First-principles data

Task: estimate the r2SCAN result for the (100) surface plane of Y-Ag-In compound Y₁₁Ag₄In₉ in Cmmm.
Answer: specific surface energy 1.21 J/m²

Task: estimate the r2SCAN result for the (321) surface of Sc4Zn3Ga in Im-3m.
Answer: specific surface energy 1.55 J/m²

Q: What does r²SCAN+rVV10 give for the (114) surface plane of Y-Pt-Al compound YPt₇Al₂ in I4/mmm?
A: The specific surface energy is 2.04 J/m².

Q: What does r2SCAN give for the (331) surface plane of Y-Mg-Ir compound Y₄MgIr in F4̄3m?
A: The specific surface energy is 1.13 J/m².

Task: estimate the r2SCAN result for the (211) surface plane of Co-Al compound CoAl₂ in Fd3̄m (NM calculation).
Answer: specific surface energy 2.04 J/m²

Task: estimate the r²SCAN+rVV10 result for the (112̄0) surface plane of Fe-Co-Al compound FeCo₃Al₂ in P3̄m1.
Answer: specific surface energy 2.72 J/m²

Q: What does r2SCAN give for the (110) surface of Ca2CdZnS4 in I-42m?
A: The specific surface energy is 0.51 J/m².

Task: estimate the r2SCAN result for CaCu₂S₃SeSi(001) in Cm.
Answer: specific surface energy 0.38 J/m²

Q: What does r2SCAN give for the (111) surface plane of ruthenium germanide (Ru₂Ge₃) in Pbcn?
A: The specific surface energy is 1.84 J/m².

Q: What does r²SCAN+rVV10 give for the (001) surface plane of magnesium zinc selenide (MgZn₃Se₄) in I4̄2m?
A: The specific surface energy is 0.69 J/m².

Q: What does r2SCAN give for the (061) surface plane of Tb-Mg-Ni compound Tb₂Mg₃Ni₂ in Cmmm (NM calculation)?
A: The specific surface energy is 1.04 J/m².

Task: estimate the r²SCAN+U result for the (211) surface of Cu2CdO4 in I41/a.
Answer: specific surface energy 1.31 J/m²

Task: estimate the r2SCAN result for the (131) surface plane of yttrium nitride (Y₆N₅) in C2/m.
Answer: specific surface energy 1.09 J/m²

Q: What does r²SCAN+rVV10 give for the (01-15) surface of rhombohedral K2Sn2O3 in R-3m?
A: The specific surface energy is 0.59 J/m².

Q: What does r²SCAN+rVV10 give for C₄KLaN₈Si(001) in P2₁2₁2?
A: The specific surface energy is 0.37 J/m².

Q: What does r2SCAN give for the (221) surface plane of Y-Pd-Zn compound Y₄PdZn in F4̄3m?
A: The specific surface energy is 1.19 J/m².

Q: What does r²SCAN+rVV10 give for the (010) surface plane of Ta-W compound TaW₃ in Immm?
A: The specific surface energy is 3.73 J/m².

Task: estimate the r2SCAN result for HLuO₂(001) in P2₁/m.
Answer: specific surface energy 0.40 J/m²

Q: What does r2SCAN give for the (101̄0) surface plane of niobium vanadium indium carbide (NbVInC) in P3̄m1?
A: The specific surface energy is 1.75 J/m².

Q: What does r²SCAN+rVV10 give for the (010) surface plane of Ca-La-Zn compound Ca₂LaZn in Cmcm?
A: The specific surface energy is 0.68 J/m².

Task: estimate the r2SCAN result for the (0001) surface plane of Ca-Lu-Hg compound CaLuHg₆ in P6̄m2.
Answer: specific surface energy 0.62 J/m²

Q: What does r2SCAN give for the (001) surface plane of europium ruthenium arsenide (EuRu₂As₂) in I4/mmm?
A: The specific surface energy is 0.82 J/m².

Q: What does PBEsol give for the (211) surface of Er3InN in Pm-3m?
A: The specific surface energy is 1.62 J/m².

Q: What does r2SCAN give for the (331) surface of Mn7Fe in Fm-3m?
A: The specific surface energy is 1.90 J/m².

Q: What does r2SCAN give for the (101) surface plane of Y-Pd-Zn compound Y₃Pd₂Zn₉ in Immm?
A: The specific surface energy is 1.37 J/m².

Task: estimate the r²SCAN+rVV10 result for the (101) surface plane of strontianite (CO₃Sr).
Answer: specific surface energy 0.67 J/m²

Q: What does r2SCAN give for cubic AsB(211) in F4̄3m (remark: may be polar)?
A: The specific surface energy is 1.91 J/m².

Task: estimate the r²SCAN+rVV10 result for the (0001) surface plane of Hf-Zn compound HfZn₃ in P6₃/mmc.
Answer: specific surface energy 1.82 J/m²

Q: What does r2SCAN give for the (111) surface plane of Ti-V-W compound TiV₄W in F4̄3m?
A: The specific surface energy is 2.70 J/m².

Q: What does r2SCAN give for skutterudite Ge₃Ir₂S₃(101̄1) (remark: may be polar)?
A: The specific surface energy is 1.10 J/m².

Q: What does r2SCAN give for the (112̄) surface plane of Pa-Hf-Co compound PaHfCo₂ in P2₁/m (NM calculation)?
A: The specific surface energy is 1.69 J/m².

Q: What does r2SCAN give for the (103) surface plane of Ti-Mo-Au compound Ti₂MoAu in P4/mmm?
A: The specific surface energy is 2.17 J/m².